Simulation summary

Q: What does HSE06 give for Sr₃Al₂N₄ [Pnna]?
A: The ΔH_f is -1.04 eV per atom.

Task: estimate the HSE06 result for CsInP₂ [C222₁].
Answer: theoretical VBM–CBM gap 2.14 eV

Q: What does r2SCAN give for Hf2NiIrH2 [P-1]?
A: The volumetric mass density is 13.94 g cm⁻³, the energy above the lowest-energy combination of other phases is 63 meV per atom, the E_coh per atom is 5.47 eV per atom and the DOS at the Fermi level is 0.33 per eV per atom.

Q: What does rev-vdW-DF2 give for KDyS₂ [R-3m] (remark: 4f moments left out)?
A: The magnetization M is 0.00 μB per atom.